DFT results

SrThTa2O8 (#5) by r2SCAN with the gap of HSE06, with independent particles → largest principal refractive index in the long-wavelength limit 2.07, single-oscillator energy E0 9.6 eV
NbVTc2 (Fm-3m) by PBEsol → phonon contribution to the resistivity at T = 300 K along the best-conducting axis, including spin-orbit effects 9.49 μΩ-cm, maximum-to-minimum directional resistivity ratio including the spin-orbit interaction 1.00, ρph(77 K) from Ziman's formula (SOC included) 0.98 μΩ-cm, temperature coefficient of the phonon-limited resistivity at 300 K with spin-orbit coupling 0.385 % per K, Drude relaxation time at 300 K with spin-orbit coupling 23.1 fs, ħω_p (PBEsol+SOC) 4.72 eV
Sr2HfO4 (#55) by HSE06 → calculated smallest valence-to-conduction band separation at the same k-point 5.00 eV
alpha-CuGaO2, carriers: electrons by a thermal average over PBEsol's bands (fitted to HSE06's) → conduction-band conductivity mass m*σ based on HSE06 band energies 0.479 m_0
HgCdTeSe (#160), temperature: 300, bands: hse06 by derived from Boltzmann transport at a constant relaxation time (r2SCAN's bands fitted to HSE06's, with spin-orbit coupling), and from Boltzmann transport with scattering in proportion to the density of states (r2SCAN's bands fitted to HSE06's, with spin-orbit coupling) → intrinsic (undoped) Seebeck coefficient S at 300 K (consensus of both models) -67 μV K⁻¹
Pt3InAs (#187) by r2SCAN+rVV10 → volume 18 Å³ per atom
CuAsTeSe (#62) by HSE06 → calculated VBM–CBM gap 0.8 eV
BaPbMnReO6 (#44) by r2SCAN (remark: with spin-orbit coupling) → signed distance to the hull of all other phases (positive above) 36 meV per atom
Ge2SiO6 (#136) by r2SCAN → calculated density 5.66 g cm⁻³, signed distance to the hull of all other phases (positive above) 62 meV per atom, cohesive energy (E_coh) 5.43 eV atom⁻¹
PbVO3 (P4mm) by r2SCANh → heat of formation -2.2 eV atom⁻¹
Cd2SnSiAs4 (#82) by HSE06 → volume 26 Å³ per atom
Mg2HgCdS4 (#25) by HSE06 → calculated VBM–CBM gap 2.5 eV